Formula, Symmetry, Case, Theory, Remark, Result
hexagonal V2RhC, P63/mmc, -, PET-OMat-S (machine-learned potential), -, formation energy -0.52 eV/atom
orthorhombic Nb4Co3Ni5, Amm2, -, DFT-PBEsol, -, density ρ 9.413 g/cm^3; nearest-neighbor distance averaged over all atoms 2.476 Å; unit cell dimension a 7.726 Å; unit cell dimension b 4.699 Å; unit-cell parameter c 8.182 Å; average nearest-neighbor distance around Co (CN = 6) 2.364 Å
Pb3Zr2TiO9, Cm, -, WC, -, computed largest gap near EF 2.638 eV; computed energy gap between occupied and unoccupied states 2.638 eV
tetragonal PtPd2Al, I4/mcm, "(101) facet, 6.7 Å film", DFT-PBEsol, -, computed bandgap energy 0.00 eV
CsPbBr3, Cmcm, "Cl substituting for Br (4-fold site), 1 in 18", r2SCAN-L, -, computed largest gap near EF 3.067 eV; computed energy gap between occupied and unoccupied states 3.067 eV
rhombohedral Ca4Ag3Bi, R-3m, "neutral calcium vacancy defect (Vac_Ca) (next to 7 Ag, 1 Bi and 6 Ca), 32-atom cell", TM, -, D(E) averaged from about 0.4 eV below to about 0.4 eV above EF 0.482 states/eV per atom
tetragonal Cd3Hg2S4Se, I-4m2, "(100) facet, 6.3 Å film", r2SCAN+D3(BJ), doubtful: it includes the strain energy of another functional's geometry, specific surface energy 0.50 J/m^2
NdTe, -, "(001) film, about 10 Å thick, with Y for the outermost Nd", DFT-r2SCAN, -, work function Φ 2.93 eV
Pd3Bi, Pmma, "(100) surface, 7.0 Å film", DFT-HSE06, -, D(E) averaged from about 0.2 eV below to about 0.2 eV above EF 0.400 states/eV per atom
hexagonal ZrSeTe, P63mc, -, rVV10, -, average volume per atom 29.3 A^3/atom
Ta2O5, Cmmm, "Cr substituting for Ta, 1 in 8", DFT-r2SCAN, -, unit cell dimension a 3.818 Å; unit cell dimension b 12.78 Å; unit-cell parameter c 3.885 Å; average distance from the impurity site to the 6 nearest atoms 1.882 Å; relative variation of the volume per atom -1.767 %
rhombohedral Ta2W2Mo, R-3m, -, MACE-MPA-0 (machine-learned potential), -, softest optical mode frequency at q = 0 (negative if unstable) 148.5 cm^-1
orthorhombic Mg2Zn3Ga4, Fmmm, "(110) facet, 6.6 Å film", HISS, -, computed bandgap energy 0.00 eV
tetragonal BaIr4Ge6, I-42m, "neutral iridium vacancy defect (Vac_Ir), 33-atom cell", DFT-r2SCAN, -, average outward relaxation of the first-neighbor shell around the defect 0.060 Å; largest displacement magnitude among host-lattice atoms 0.191 Å
tetragonal Pt7SnSb2, I4/mmm, "(100) facet, 7.9 Å film", DFT-r2SCAN, -, specific surface energy 1.30 J/m^2
Ti5Au2Al, I4/mmm, "neutral Au vacancy, 32-atom cell, from the pure elements", DFT (LDA), doubtful: it includes the strain energy of another functional's geometry, defect formation energy 2.71 eV
rhombohedral Co3Ni3Cu, R3m, "palladium-on-cobalt substitution (Pd_Co) (next to 9 Co and 3 Ni), 8.33% Pd", DFT-r2SCAN, -, D(E) averaged from about 0.4 eV below to about 0.4 eV above EF 0.922 states/eV per atom; spin polarization near the Fermi level -68.72 %; total magnetic moment per cell 28.88 μB; maximum local spin moment 1.975 μB
Ba2Cu3O5, Cmmm, -, DFT-PBEsol, -, formation energy -1.47 eV/atom
ScZr5Zn4, P4/mmm, -, r2SCAN+D3(BJ), -, D(E) averaged from about 0.4 eV below to about 0.4 eV above EF 0.720 states/eV per atom
orthorhombic V2TiMoO8, Cmm2, "fluorine-on-oxygen substitution (F_O) (site 3 of 4), 1 in 16", r2SCAN+D3(BJ)-ATM, -, D(E) averaged from about 0.4 eV below to about 0.4 eV above EF 0.333 states/eV per atom; spin polarization near the Fermi level 97.57 %; total magnetic moment per cell 9 μB; maximum local spin moment 1.391 μB
Ru2PtNiAl4, R-3m, "(11-20) surface, 6.3 Å film", DFT-PBEsol, -, computed bandgap energy 0.00 eV
tetragonal Cs2IrCl4Br2, I4/mmm, -, DFT-PBEsol, -, computed bandgap energy 0.00 eV
tetragonal MgRh3In2, P4/mmm, "(110) facet, 4.5 Å film", DFT-PBEsol, -, specific surface energy 1.58 J/m^2
monoclinic Ga8N3P3Sb2, Pm, "neutral lithium in an interstitial position (Li_i), 32-atom cell", r2SCAN+SOC, -, computed energy gap between occupied and unoccupied states 0.000 eV